Simulation summary

Q: What does r²SCAN give for orthorhombic FeBiBa4O8 [Cmmm]?
A: The magnetic moment is 0.00 μB/atom.

Task: estimate the r²SCAN result for hexagonal Sn6Mn6Zr [P6/mmm].
Answer: magnetic moment 0.00 μB/atom

Q: What does r²SCAN give for tetragonal MgCe2Si2 [P4/mbm] (remark: the magnetic order is undecided)?
A: The magnetic moment is 0.39 μB/atom.

Q: What does r2SCAN+rVV10 give for tetragonal K2TeI2Cl4 [I4/m]?
A: The magnetic moment is 0.00 μB/atom.

Q: What does r²SCAN give for ErPdAs [P63/mmc] (remark: 4f moments left out)?
A: The magnetic moment is 0.00 μB/atom.

Q: What does r²SCAN give for orthorhombic Pt16MoY15P16 [Fmm2]?
A: The magnetic moment is 0.00 μB/atom.

Q: What does HSEsol give for tetragonal Ag23CuP8O32 [I-4]?
A: The magnetic moment is 0.00 μB/atom.

Task: estimate the r²SCAN result for Sc5TiN4 [C2/m].
Answer: magnetic moment 0.00 μB/atom

Task: estimate the r2SCAN+rVV10 result for tetragonal Pr2PbSe4 [I-42d] (remark: 4f moments left out).
Answer: magnetic moment 0.00 μB/atom

Task: estimate the r²SCAN result for rhombohedral Sn2Co3Ti2 [R3m] (remark: the magnetic order is undecided).
Answer: magnetic moment 0.00 μB/atom

Q: What does GGA-PBEsol give for orthorhombic Ni5Si2 [Cccm]?
A: The magnetic moment is 0.00 μB/atom.

Q: What does r2SCAN+rVV10 give for La4PbSb2 [I-42d] (remark: the magnetic order is undecided)?
A: The magnetic moment is 0.19 μB/atom.

Task: estimate the r²SCAN result for tetragonal Mn3Si [I4/mmm].
Answer: magnetic moment 0.27 μB/atom

Q: What does r2SCAN+rVV10 give for orthorhombic HgTlAsS3 [Cmce]?
A: The magnetic moment is 0.00 μB/atom.

Task: estimate the r²SCAN result for NaBaAlH6 [F-43m].
Answer: magnetic moment 0.00 μB/atom

Task: estimate the r2SCAN+U result for tetragonal Mn2CaF6 [P4_2/mnm].
Answer: magnetic moment 0.00 μB/atom

Q: What does r2SCAN+rVV10 give for rhombohedral MnMgTe2 [R3m]?
A: The magnetic moment is 0.00 μB/atom.

Q: What does r²SCAN give for monoclinic Bi3LaTe6 [C2/m]?
A: The magnetic moment is 0.00 μB/atom.

Task: estimate the r²SCAN result for Ba8SrAu4RuO16 [Cm] (remark: the magnetic order is undecided).
Answer: magnetic moment 0.07 μB/atom

Q: What does r2SCAN+rVV10 give for scheelite-type KTcO4 [I41/a]?
A: The magnetic moment is 0.00 μB/atom.

Q: What does r²SCAN give for tetragonal Ir5Tb2P2 [P4/mmm] (remark: 4f moments left out)?
A: The magnetic moment is 0.00 μB/atom.

Task: estimate the r²SCAN result for monoclinic AlSrSiN3 [P2_1].
Answer: magnetic moment 0.00 μB/atom

Q: What does r²SCAN give for orthorhombic YSeF [Cmcm]?
A: The magnetic moment is 0.00 μB/atom.

Task: estimate the r2SCAN+U+rVV10 result for Hf4VO8 [C2/m] (remark: the magnetic order is undecided).
Answer: magnetic moment 0.19 μB/atom

Q: What does r2SCAN+U give for Cr4RhSn3(PO4)8 [Cm] (remark: the magnetic order is undecided)?
A: The magnetic moment is 0.27 μB/atom.

Task: estimate the r²SCAN result for rhombohedral Ag2Sr3 [R-3].
Answer: magnetic moment 0.00 μB/atom

Q: What does r²SCAN give for orthorhombic TaSi [Immm]?
A: The magnetic moment is 0.00 μB/atom.

Task: estimate the r²SCAN result for hexagonal TlPd [P6_3/mmc].
Answer: magnetic moment 0.00 μB/atom

Task: estimate the GGA-PBEsol result for hexagonal NiLa2Sb2 [P6_3/mmc].
Answer: magnetic moment 0.00 μB/atom

Task: estimate the r²SCAN result for orthorhombic AlZn2Ti2 [Cmmm] (remark: the magnetic order is undecided).
Answer: magnetic moment 0.34 μB/atom

Task: estimate the r²SCAN result for CaCu2Al [R-3m].
Answer: magnetic moment 0.00 μB/atom

Task: estimate the r²SCAN result for Mn4Co4GeSi3 [Pm].
Answer: magnetic moment 1.33 μB/atom